Calculated properties

C substituting for one Zr atom at a depth of 4.3 Å in Si-terminated ZrSi2(021), axes c < a < b, C relaxes off the site by RPBE on rescaled rev-vdW-DF2 geometries (remark: the same calculation in rev-vdW-DF2 missed its lab check on pure metals) → substitution energy (C taken from gaseous CH4 minus 2 H2, Zr returned to solid Zr) 6.21 eV, segregation energy (from the like site 4.6 Å deep, negative if this site is favored) -0.43 eV
non-crystalline SiO2 with 4.1 surface OH groups per square nanometer, inhibitor layer of octylphosphonic acid (bound by OctPO3H2 + OH* → PC8H18O3* + H2O), slab cell with a surface area of 1.45 nm² by optB88-vdW//r2SCAN+rVV10 (remark: r2SCAN+rVV10 missed its lab check on layers' densities and losses; one patch of a glass that a learned potential made; the slab has a lower form) → reaction energy per added molecule (from 0 to 0.7 per nm²) -1.49 eV, reaction energy per added molecule (from 0.7 to 1.4 per nm²) -1.22 eV, reaction energy per added molecule (from 1.4 to 2.1 per nm²) -0.95 eV, reaction energy per added molecule (from 2.1 to 2.8 per nm²) -1.16 eV, reaction energy per added molecule (from 2.8 to 3.4 per nm²) -0.55 eV, reaction energy per added molecule (from 3.4 to 4.1 per nm²) -1.24 eV
beta-Si3N4, Y(Si), charge 0, spin 1/2, about Cs symmetry, nucleus: N with 3 Si at 1.71 to 1.74 Å, 2.71 Å from the atom with the most spin, mean of 2 alike by r2SCAN on HSE06 geometries → quadrupole coupling eQVzz/h of ¹⁴N -2.12 MHz, net spin on the atom (in its Voronoi cell) 0.030 electrons
zincblende Si0.5Ge0.5 (space group F-43m, cubic), B(i), an ordered alloy, charge +1, atom: Si with 1 B at 2.02 Å, 3 Si at 2.56 to 2.57 Å and 3 Ge at 2.58 Å, part of the defect by PBEsol ΔSCF on r2SCAN geometries (remark: such values missed their lab check; one k-point can split like atoms by about 0.3 eV; the frozen core may make Si's shifts 10 to 20% too large) → core-level Si 2p binding-energy shift (relative to the perfect crystal) 0.97 eV
C2* → 2 C* on the Co/Si-terminated CoSi(100) surface by optB88-vdW//rev-vdW-DF2 (remark: not checked against measurements; the surface itself rearranges) → reaction energy (each species adsorbed separately) 1.04 eV
loss of one H atom from adsorbed CH3NCH2 to the Al/Co-terminated CoAl(110) surface, leaving CH3NCH* and H* by harmonic transition-state theory on optB88-vdW//rev-vdW-DF2 (remark: the same calculation in rev-vdW-DF2 missed its lab check on barriers) → log10 of the backward rate constant in s⁻¹ (300 °C, per site at unit coverages) 7.1, log10 of the reaction probability per collision from the gas (300 °C) 0.0
a Ga dangling bond (backed by three N) near the interface of Al2O3 on Al0.25Ga0.75N(0001), 0.9 Å into the Al0.25Ga0.75N from interface 1, the Ga face, (0001), of Al0.25Ga0.75N against Al2O3, total charge 0, reaction: Ga• + HCl → Ga-Cl + H by LC-ωPBE (remark: one path at one site in one model; not checked against measurements) → energy of the initial state relative to the neutral dangling bond alone and HCl in the gas 2.21 eV, energy of the transition state relative to the neutral dangling bond alone and HCl in the gas 2.29 eV, energy of the final state relative to the neutral dangling bond alone and HCl in the gas 1.64 eV, reaction energy from separated reactants to separated products 1.36 eV
ZnGaInO4 (space group P2/m, monoclinic), V(Ga)–Sn(Ga) center, host with row-type Ga–Zn order, defect in charge state q = -2 by r²SCAN (remark: such values missed their lab check) → initial-state O 1s binding-energy shift from the perfect crystal (one atom 1.4 Å from the defect's centre) -1.13 eV, initial-state O 1s binding-energy shift from the perfect crystal (one atom 1.8 Å from the defect's centre) -0.88 eV, initial-state O 1s binding-energy shift from the perfect crystal (mean over 2 atoms 2.9 Å from the defect's centre, the lower in value of 2 sorts there) -1.84 eV, initial-state O 1s binding-energy shift from the perfect crystal (mean over 2 atoms 2.9 Å from the defect's centre, the higher in value of 2 sorts there) -0.46 eV, initial-state O 1s binding-energy shift from the perfect crystal (one atom 3.4 Å from the defect's centre, the lower in value of 2 sorts there) -1.65 eV, initial-state O 1s binding-energy shift from the perfect crystal (one atom 3.4 Å from the defect's centre, the higher in value of 2 sorts there) -0.38 eV